Calculated properties

| Compound | Symmetry | Theory | Average volume per atom [Å^3/atom] |
|---|---|---|---|
| CaNiAgGe | P4/nmm, #129 | DFT-r2SCAN | 19.7 |
| Ti4CoPd | P4/mmm, #123 | DFT-PBEsol | 14.7 |
| D0c Pt3Al | - | DFT-PBEsol | 14.5 |
| CuGa3P2Te2 | P-4m2, #115 | DFT-PBEsol | 23.3 |
| AlB2-type ScZn2 | - | r2SCAN+rVV10 | 16.9 |
| WMo2Ge4Si2 | Fmm2 | DFT-PBEsol | 14.3 |
| VNi2Zn | P4/mmm | DFT (LDA) | 11.1 |
| HfPd5In4 | P4/mmm, #123 | DFT-PBEsol | 17.4 |
| Ge3Se2O4 | P1, #1 | DFT-r2SCAN | 17.8 |
| ScRh2Si2 | I4/mmm, #139 | DFT-PBEsol | 15.3 |
| Mo3Pb | Pm-3n, #223 | DFT-r2SCAN | 17.1 |
| Mo2O2I7Cl | P1 | vdW-DF-C09 | 28.3 |
| CoNi4Cu5 | C2/m, #12 | DFT-PBEsol | 10.8 |
| CoPt7Ge4 | Pm, #6 | DFT-r2SCAN | 15.1 |
| Ru2Sn3Pb | Fmm2, #42 | r2SCAN+rVV10 | 19.9 |
| K2Au4AsPSe8 | P222, #16 | DFT-r2SCAN | 29.0 |
| Ba2MgZnGe2 | C2/m, #12 | DFT-r2SCAN | 29.3 |
| In2TiZnN | P4/mmm, #123 | DFT-PBEsol | 17.4 |
| MgRuAs | P-62m, #189 | PET-MAD-S 1.6 (machine-learned potential) | 15.6 |
| NpFe2Ge2 | I4/mmm, #139 | PET-OMat-S (machine-learned potential) | 16.0 |
| BaMg6Ag2Au2 | Amm2, #38 | PET-OMAD-S (machine-learned potential) | 21.7 |
| MgYPd4Sn2 | R-3m, #166 | PET-OMAD-S (machine-learned potential) | 17.7 |
| Fr4Mg2Se3S | Cm, #8 | MS-PBEl | 39.9 |
| CrIr3 | P6_3/mmc, #194 | r2SCAN+rVV10 | 13.5 |